Within r2SCAN, Ga₇Ni₂Y₂Ge (space group I4mm, no. 107) is found to have a ΔE_f of -0.5 eV atom⁻¹. Within r2SCAN, Ti₂CaBaO₆ (space group Amm2, no. 38) is found to have a calculated bandgap of 2.5 eV. Bi₂BaRb₄ (space group R3m, no. 160) was studied in r2SCAN, where its volume per atom equals 48 Å³/atom. Within r2SCAN+rVV10, NbO2I (space group Ama2) is found to have a lowest optic-mode frequency ω_opt,min of 51 cm^-1, a highest optical phonon frequency for q → 0 including the nonanalytic term of 848 cm^-1 and a summed width of the hyperbolic frequency windows of 433 cm^-1. Within r2SCAN, Ni₂La₃Ge₂As (space group R-3m, no. 166) is found to have a D_calc of 6.72 g/cm3, a crystal binding energy relative to isolated atoms of 4.96 eV atom⁻¹ and a DOS(E_F) of 0.784 per eV per atom. spinel Mg₂GeO₄ was studied in r2SCAN, where its ΔE_f equals -2.6 eV atom⁻¹. Within r2SCAN, Pt₂B (space group P6₃/mmc, no. 194) is found to have a hyperbolic bandwidth of 0.00 eV. NiScP (space group Pnma, no. 62) was studied in r2SCAN, where its Fermi velocity (RMS average) equals 2.72 10⁵ m/s. Within PBEsol, Pd₃Li₂Na (space group R3m, no. 160) is found to have a phonon-limited resistivity along the most conductive direction at 300 K of 4.92 μΩ cm, a maximum-to-minimum directional resistivity ratio of 5.74, an electron-phonon resistivity at 77 K in the Ziman approximation of 1.29 μΩ cm, a temperature coefficient of the phonon-limited resistivity at 300 K of 0.35 % per K, a Drude relaxation time at 300 K of 29.0 fs and a Drude plasma frequency ω_p from PBEsol of 4.99 eV. TaTi₆Ho₉O₂₈ (space group R-3m, no. 166) was studied in r2SCAN (remark: 4f moments left out), where its total magnetic moment per atom equals 0.0 μ_B/atom. Within r2SCAN+rVV10, from the optical spectrum, Na₅Sb₄ (space group I4/mmm, no. 139) is found to have a Drude plasma frequency of 6.96 eV. Within PBEsol, ZnMo₂Ta₂Ti₃ (space group P4/mmm, no. 123) is found to have a logarithmic average phonon frequency ω_log of 14.7 meV, a London magnetic penetration depth of the defect-free crystal of 58 nm, a clean-limit coherence length of 22 nm, a relative spread of the superconducting gap Δ_k across the Fermi surface of 57 % and a λ⟨ω²⟩ of 348 meV². Within PBEsol, NaZnAsO4 (space group I-4) is found to have a D_calc of 3.75 g/cm3. Cu₂YKO₄ (space group P4/mmm, no. 123) was studied in r2SCAN, harmonic, where its ratio of the frequencies just above and just below the lowest phonon gap in r2SCAN (1 for a gapless spectrum) equals 1, its ω_max (r2SCAN) equals 592 cm^-1 and its min ω_opt(Γ) (r2SCAN, < 0 if imaginary) equals 123 cm^-1. Within r2SCAN, GaCuNi₅Te₂ (space group I4mm, no. 107) is found to have a D_calc of 8.40 g/cm3, a crystal binding energy relative to isolated atoms of 4.03 eV atom⁻¹ and a DOS(E_F) of 0.569 per eV per atom. Within r2SCAN, Sc2NbMoC4 (space group R-3m) is found to have a calculated bandgap of 0.0 eV.